Crystal	Space group	System	Functional	Remark	Result	lab value
SnV	P213	-	PET-OMAD-S (machine-learned potential)	-	energy relative to the P6/mmm structure 124.5 meV/atom	-
AlSiP	R3m	-	PET-MAD-S 1.6 (machine-learned potential)	-	volume 21 Å³/atom	-
LaCrO3	R-3c	-	SCAN+rVV10	not the ground state	magnetic moment 0.6 μB/atom	-
AlInN2	Pmn21	-	DFT-LDA	-	computed band gap 1.1 eV	Al0.5In0.5N (alloy, wurtzite, P63mc): optical gap = 2.56 eV (film, sputtered on sapphire, degenerate n-type 10^20-10^21 cm-3, Burstein-Moss shifted)
Lu2STe	R-3m	-	HSE	-	computed band gap 0.0 eV	-
MgSnO3	P21/m	-2.4% uniaxial strain along [010]	r²SCAN	-	volume 13 Å³/atom	-
Cl2CsCu	R-3m	-	r²SCAN	doubtful: two programs disagree under PBEsol	volume 46 Å³/atom	-
Ag5Sr	P6/mmm	biaxial ε_∥ = -1.5%, (11-20) plane	CHGNet 0.3.0 (machine-learned potential)	-	energy relative to the unstrained cell 2.197 meV/atom; mean in-plane stress, positive in tension -1.113 GPa	-
Au3CsTe2	P-3m1	-	GGA-PBEsol	-	elastic constant C13 10.84 GPa; elastic constant C33 11.38 GPa; elastic constant C44 12.28 GPa; Poisson's ratio (Hill average) 0.305; longitudinal speed of sound in a polycrystal 1.533 km/s; transverse speed of sound in a polycrystal 0.811 km/s	-
GaS2Tl	I4/mcm	-	HSE	-	density of states within about 0.2 eV of the Fermi level 0.055 states/eV per atom	-
Ag2AuZr	I4/mmm	-	HISS	-	volume 18 Å³/atom	-
Ca2Ga4O7S	R3m	-	r²SCAN	-	hole mass (harmonic mean over directions) 0.878 m_e	-
C4CdN4PbS4	C2	-	DD-r2SCANH	-	computed band gap 4.8 eV	-
CuO4Sr2Zn	Amm2	-	HSE	doubtful	computed band gap 1.8 eV	-
BaGa2Ni2	I4/mmm	-	SevenNet-0 (machine-learned potential)	-	shear modulus (Hill average) 18.11 GPa; Young's modulus (Hill average) 49.25 GPa; elastic constant C11 79.96 GPa; elastic constant C12 31.62 GPa; elastic constant C13 63.45 GPa; elastic constant C33 94.71 GPa	-
SSeSn4Te2	R-3m	pressurized to 1.5 GPa	r²SCAN	-	volume 28 Å³/atom	-
B2Ba2CaO6	R-3m	-	r²SCAN	-	lowest optical phonon at the zone centre (negative if imaginary) 40.11 cm⁻¹	-
Si6VWZr	Fmm2	-	DFT-LDA	-	density of states within about 0.2 eV of the Fermi level 0.259 states/eV per atom	-
GeMg2O8SnZn2	C2/m	-	r2SCAN+rVV10	-	volume 11 Å³/atom	-
BGeLiO4	I-4	keeping the LiBSiO4 lattice	DD-RSH-CAM	-	computed band gap 9.5 eV	-
AgAl2NaS2Te2	C2	-	GGA-PBEsol	-	elastic Debye temperature 219.6 K	-
GeSi3Sn2	P3m1	-	GGA-PBEsol	-	elastic Debye temperature 346.0 K	-
Cd3Se2Te3Zn2	Imm2	+2% biaxial strain parallel to (010), zero out-of-plane strain	GGA-PBEsol	-	energy relative to the unstrained cell 7.687 meV/atom; mean in-plane stress, positive in tension 2.031 GPa	-
Cs5K3S2Se2	Cm	+2.4% uniaxial deformation along [100], cell otherwise fixed	HSE	-	computed band gap 2.7 eV	-